When triclinic TlFe2AuCl8 (P-1) is calculated with r2SCAN+U+rVV10 shifted to the HSE06 gap, the calculated onset above band gap is 0.05 eV. We ran DD-RSH-CAM on Sb on Al's site in Ga7AlSb8 (F-43m) (remark: further charges may be stable) and found that its zero phonon line (electron capture at charge +2) is 0.59 eV. We ran HSE06 on cubic Ba2PtInO6 (Fm-3m) and found that its sizes of the largest moments within atomic spheres (Pt) is 0.42 μB. We ran r2SCAN on MgGaN (P4/nmm) and found that its daylight through a 10 nm film is 55 %.